An In atom (bonded to 5 O; 3.78 Å from the defect) at an O vacancy (charge +2; the missing O was bonded to 4 In; nearest metals In at 2.2 Å, In at 2.4 Å, In at 2.7 Å, In at 2.8 Å and In at 3.5 Å) in amorphous phase of In-Ga-Zn-O with 10:1:1 cation stoichiometry was studied in LAK on r2SCAN geometries (remark: such values missed their lab check, which had only other elements; a learned potential made the glass), where its ¹¹⁵In quadrupolar coupling constant C_Q equals 193 MHz.
Within r2SCAN+rVV10, a shorted capacitor of polar (Pca21) Hf0.5Zr0.5O2 (001) between Mo(110) electrodes (8 cation planes thick, ordered alloy, bcc Mo strained to fit the film, abrupt single-domain model, polarization counted from cubic fluorite, with Sc in place of all the outermost cations and 1/2 O removed for each outermost cation at its top interface, polarized toward the top interface) (remark: not checked against measurements; the film became distorted at an interface) is found to have a Δ(E_CBM − E_F) at the top interface relative to the stoichiometric termination of -0.69 eV.
The removal of one surface atom as NbBr3(g) on initially clean Nb(110) after adsorption of 3.3 Br atoms per nm² (cell area 0.92 nm²) was studied in r2SCAN+rVV10 (remark: not checked against measurements; an upper bound), where its minimum removal energy over the sites sampled, any ligands coming from the surface equals 9.70 eV.
Zn on Si's site near the interface of pseudomorphic Si0.75Ge0.25 on Si(001) (2.0 Å into the Si0.75Ge0.25 from interface 1, at a site bonded to 4 Si) was studied in HSE (remark: one site in one model), where its net magnetic moment (spin only) in charge state -2 equals 0.00 μB, its shortest bond distance from the Zn atom, to a neighbouring Si, charge state -2 equals 2.349 Å and its partial charge of the zinc atom from intrinsic atomic orbitals, charge state -2 equals 1.26 e.
Within rev-vdW-DF2, the surface step Si3H8* → SiH3SiHSiH3* + H* on the Ni termination of δ-Ni2Si(100) (cell axes b < a < c) covered beforehand with 2.9 CH2CHCH2 per nm² (A = 1.05 nm²) (remark: this method missed its lab check on clean surfaces' barriers; the layer rearranges into a higher form than its reference, and a lower one may exist; an adsorbate has partly split; an adsorbed state may be short-lived) is found to have a reverse activation energy relative to the separately adsorbed products of 0.36 eV.
Within HSE, Mg on Al's site next to Zn on Al's site in α-Al2O3 in R-3c (charge +1, spin 3/2, about C1 symmetry, nucleus: Zn with 5 O at 1.90 to 2.07 Å, part of the defect, 5.62 Å from the atom with the most spin) (remark: the isotropic part lacks core polarization) is found to have a principal component of A(⁶⁷Zn) with the smallest absolute value of -30.3 MHz, a zinc-67 hyperfine interaction along the principal axis of intermediate coupling strength of -30.9 MHz and a ⁶⁷Zn A-tensor principal value (largest by magnitude) of -44.3 MHz.
initially bare anatase TiO2(001), after adsorbing 3.1 HBr per nm² (1.28 nm² cell) was studied in r2SCAN+rVV10 (remark: a rebuilt layer, which a real surface needn't reach; the starting surface has a lower form), where its valence band maximum of the slab's upper half relative to vacuum equals -7.70 eV and its E_LUMO − E_vac for the upper half of the slab equals -5.62 eV.
Within HISS, a germanium vacancy close to the Ge(001)/SiO2 interface (2.0 Å into Ge from interface 1, 4-fold Ge-coordinated site) (remark: one site in one model; a metastable level in HSE06; not converged with the cell's size; the same calculation in HSE06 missed its lab check) is found to have a trap energy E_T − E_V for the 0/-1 transition, referenced to the Ge valence band of 0.32 eV and a trap energy E_T − E_V for the -1/-2 transition, referenced to the Ge valence band of 0.39 eV.